First-principles data

r²SCAN gives an In atom (bonded to 5 O; to 6 O without the defect; 3.66 Å from the defect) at an O vacancy with one H 2.8 Å away (charge -1; as H on metal; the missing O was bonded to 2 In and 1 Zn; the metals nearest to the vacant site are In at 1.8 Å, Zn at 1.9 Å, In at 2.5 Å, Zn at 2.7 Å and In at 3.6 Å) in a-In-Zn-O (cation ratio In:Zn = 5:1) (remark: such values missed their lab check, which had only other elements; a learned potential made the glass; it may ionize in a larger cell; metals trap two of the electrons, and in HSE06 such forms are almost never as stable as charge +1) a QCC C_Q for In-115 of 296 MHz and a quadrupolar asymmetry parameter ηQ of 0.48. r²SCAN gives an In atom (bonded to 5 O; 3.76 Å from the defect) at an O vacancy holding one H (charge -1; as H on metal; the missing O was bonded to 3 In and 1 Ga; nearest metals Ga at 1.8 Å, In at 2.2 Å, In at 2.4 Å, In at 2.5 Å and Ga at 3.4 Å) in amorphous InGaZnO_x (In/Ga/Zn molar ratio 2/1/2) (remark: such values missed their lab check, which had only other elements; a learned potential made the glass; it may ionize in a larger cell; metals trap two of the electrons, and in HSE06 such forms are almost never as stable as charge +1) a QCC C_Q for In-115 of -200 MHz and a quadrupolar asymmetry parameter ηQ of 0.81. HSE06 on r²SCAN geometries predicts that an In atom (bonded to 6 O; to 5 O without the defect; 2.84 Å from the defect) at two interstitial H from a split H2 (charge 0; as one H on metal and a hydroxyl; the metals nearest to either H are In at 1.9 Å, In at 2.0 Å, In at 2.5 Å, In at 2.6 Å and In at 2.7 Å) in amorphous InGaZnO_x (In/Ga/Zn molar ratio 10/1/1) (remark: such values missed their lab check, which had only other elements; a learned potential made the glass) has a QCC C_Q for In-115 of 320 MHz. r²SCAN predicts that an In atom (bonded to 5 O at 2.00 to 2.36 Å) in amorphous In-Ga oxide (In:Ga = 1:2) (defect-free, quenched sample 6) (remark: such values missed their lab check, which had only other elements; a learned potential made the glass) has a QCC C_Q for In-115 of -299 MHz and a quadrupolar asymmetry parameter ηQ of 0.45. HSE06 on r²SCAN geometries predicts that an In atom (bonded to 6 O at 2.03 to 2.54 Å) in amorphous InGaZnO_x (In/Ga/Zn molar ratio 3/2/1) (pristine, quenched model 7) (remark: such values missed their lab check, which had only other elements; a learned potential made the glass; the sign means little, as η is near 1) has a QCC C_Q for In-115 of 190 MHz. LAK on r²SCAN geometries gives an In atom (bonded to 6 O; 3.76 Å from the defect) at interstitial H (charge +1; as a hydroxyl; nearest metals Zn at 2.2 Å, Zn at 2.4 Å, Zn at 2.4 Å, Zn at 2.5 Å and Zn at 3.2 Å) in amorphous In-Ga-Zn oxide (In:Ga:Zn = 2:1:3) (remark: such values missed their lab check, which had only other elements; a learned potential made the glass; includes a lasting rearrangement of the glass) a QCC C_Q for In-115 of -371 MHz. HSE06 on r²SCAN geometries gives an In atom (bonded to 6 O at 2.10 to 2.61 Å) in amorphous In-Ga-Zn oxide (In:Ga:Zn = 2:3:1) (defect-free, quenched sample 7) (remark: such values missed their lab check, which had only other elements; a learned potential made the glass) a QCC C_Q for In-115 of 164 MHz. r²SCAN gives an In atom (bonded to 5 O; to 6 O without the defect; 2.49 Å from the defect) at an O vacancy (charge +2; the missing O was bonded to 2 In and 1 Ga; nearest metals Ga at 2.1 Å, In at 2.5 Å, In at 2.7 Å, In at 3.1 Å and In at 3.2 Å) in a-In-Ga-O (cation ratio In:Ga = 3:1) (remark: such values missed their lab check, which had only other elements; a learned potential made the glass) a QCC C_Q for In-115 of -278 MHz and a quadrupolar asymmetry parameter ηQ of 0.47. r²SCAN predicts that an In atom (bonded to 5 O at 2.04 to 2.32 Å) in a-In-Ga-O (cation ratio In:Ga = 1:1) (pristine, quenched model 7) (remark: such values missed their lab check, which had only other elements; a learned potential made the glass) has a QCC C_Q for In-115 of -412 MHz and a quadrupolar asymmetry parameter ηQ of 0.58. HSE06 on r²SCAN geometries predicts that an In atom (bonded to 6 O at 2.05 to 2.40 Å) in amorphous In-Ga-Zn oxide (In:Ga:Zn = 1:4:1) (defect-free, quenched sample 5) (remark: such values missed their lab check, which had only other elements; a learned potential made the glass) has a QCC C_Q for In-115 of -300 MHz. LAK on r²SCAN geometries predicts that an In atom (with a share of the trapped electrons; neighbours O at 2.09, 2.12 and 2.16 Å; nearest metal Zn at 3.31 Å; 3.99 Å from the defect) at interstitial H (charge -1; as a hydroxyl; nearest metals Zn at 2.1 Å, Zn at 2.4 Å, In at 2.7 Å, In at 2.8 Å and In at 2.9 Å) in a-In-Zn-O (cation ratio In:Zn = 2:1) (remark: such values missed their lab check, which had only other elements; a learned potential made the glass; it may ionize in a larger cell; metals trap two of the electrons, and in HSE06 such forms are almost never as stable as charge +1) has a QCC C_Q for In-115 of 155 MHz and a quadrupolar asymmetry parameter ηQ of 0.51. HSE06 on r²SCAN geometries predicts that an In atom (bonded to 6 O; 3.45 Å from the defect) at interstitial H (charge -1; as a hydroxyl; nearest metals Ga at 2.5 Å, In at 2.7 Å, Ga at 2.7 Å, In at 2.9 Å and Ga at 3.1 Å) in amorphous InGaZnO_x (In/Ga/Zn molar ratio 3/1/1) (remark: such values missed their lab check, which had only other elements; a learned potential made the glass; it may ionize in a larger cell; metals trap two of the electrons, and in HSE06 such forms are almost never as stable as charge +1; includes a lasting rearrangement of the glass; the sign means little, as η is near 1) has a QCC C_Q for In-115 of 236 MHz. HSE06 on r²SCAN geometries predicts that an In atom (bonded to 6 O at 2.09 to 2.52 Å) in a-In-Ga-O (cation ratio In:Ga = 2:1) (pristine, quenched model 3) (remark: such values missed their lab check, which had only other elements; a learned potential made the glass) has a QCC C_Q for In-115 of 353 MHz. HSE06 on r²SCAN geometries predicts that an In atom (bonded to 4 O at 2.03 to 2.10 Å) in amorphous InGaZnO_x (In/Ga/Zn molar ratio 4/1/1) (pristine, quenched model 7) (remark: such values missed their lab check, which had only other elements; a learned potential made the glass) has a QCC C_Q for In-115 of 214 MHz. HSE06 on r²SCAN geometries predicts that an In atom (bonded to 5 O; 3.51 Å from the defect) at an O vacancy (charge 0; the missing O was bonded to 1 In and 3 Zn; nearest metals Zn at 1.7 Å, Zn at 1.8 Å, In at 2.2 Å, Zn at 2.7 Å and In at 3.0 Å) in a-In-Zn-O (cation ratio In:Zn = 1:2) (remark: such values missed their lab check, which had only other elements; a learned potential made the glass; it may ionize in a larger cell; includes a lasting rearrangement of the glass) has a QCC C_Q for In-115 of -291 MHz. HSE06 on r²SCAN geometries gives an In atom (bonded to 5 O; to 6 O without the defect; 3.50 Å from the defect) at interstitial H (charge -1; as a hydroxyl; nearest metals In at 2.7 Å, Zn at 2.7 Å, Ga at 2.8 Å, Zn at 2.8 Å and Zn at 3.3 Å) in amorphous InGaZnO_x (In/Ga/Zn molar ratio 5/1/6) (remark: such values missed their lab check, which had only other elements; a learned potential made the glass; it may ionize in a larger cell; metals trap two of the electrons, and in HSE06 such forms are almost never as stable as charge +1) a QCC C_Q for In-115 of -307 MHz. r²SCAN gives an In atom (bonded to 5 O at 2.06 to 2.33 Å) in a-In-Zn-O (cation ratio In:Zn = 1:1) (pristine, quenched model 7) (remark: such values missed their lab check, which had only other elements; a learned potential made the glass; the sign means little, as η is near 1) a QCC C_Q for In-115 of -165 MHz and a quadrupolar asymmetry parameter ηQ of 0.92. HSE06 on r²SCAN geometries predicts that an In atom (bonded to 6 O; 3.30 Å from the defect) at interstitial H (charge -1; as H on metal; nearest metals In at 1.8 Å, In at 2.0 Å, In at 2.9 Å, In at 3.1 Å and In at 3.1 Å) in amorphous In₂O₃ (a-In₂O₃) (remark: such values missed their lab check, which had only other elements; a learned potential made the glass; usually not the lowest form at this charge; includes a lasting rearrangement of the glass) has a QCC C_Q for In-115 of 175 MHz. r²SCAN gives an In atom (bonded to 6 O; 3.31 Å from the defect) at an O vacancy holding two H (charge +2; as one H on metal and a hydroxyl; the missing O was bonded to 2 In and 2 Zn; nearest metals Zn at 1.9 Å, Zn at 1.9 Å, In at 2.6 Å, In at 2.9 Å and Zn at 3.3 Å) in a-In-Zn-O (cation ratio In:Zn = 1:5) (remark: such values missed their lab check, which had only other elements; a learned potential made the glass) a QCC C_Q for In-115 of -274 MHz and a quadrupolar asymmetry parameter ηQ of 0.25. HSE06 on r²SCAN geometries gives an In atom (bonded to 5 O; 2.74 Å from the defect) at an O vacancy holding two H (charge 0; as two H on metals; the missing O was bonded to 3 In; nearest metals In at 1.9 Å, In at 2.1 Å, In at 2.3 Å, In at 3.1 Å and Ga at 3.4 Å) in amorphous InGaZnO_x (In/Ga/Zn molar ratio 2/1/1) (remark: such values missed their lab check, which had only other elements; a learned potential made the glass) a QCC C_Q for In-115 of -237 MHz. HSE06 on r²SCAN geometries gives an In atom (bonded to 5 O and 1 H; to 6 O without the defect; 1.86 Å from the defect) at an O vacancy holding one H (charge -1; as H on metal; the missing O was bonded to 1 In and 2 Ga; nearest metals Ga at 1.3 Å, Ga at 2.0 Å, In at 2.2 Å, Ga at 3.5 Å and Ga at 3.6 Å) in a-In-Ga-O (cation ratio In:Ga = 1:5) (remark: such values missed their lab check, which had only other elements; a learned potential made the glass; metals trap two of the electrons, and in HSE06 such forms are almost never as stable as charge +1) a QCC C_Q for In-115 of 260 MHz. HSE06 on r²SCAN geometries gives an In atom (bonded to 6 O; 3.50 Å from the defect) at an O vacancy (charge +2; the missing O was bonded to 2 In and 2 Ga; nearest metals In at 2.2 Å, Ga at 2.3 Å, Ga at 2.4 Å, In at 2.7 Å and Ga at 3.3 Å) in amorphous InGaZnO₄ (a-InGaZnO₄) (remark: such values missed their lab check, which had only other elements; a learned potential made the glass) a QCC C_Q for In-115 of 188 MHz.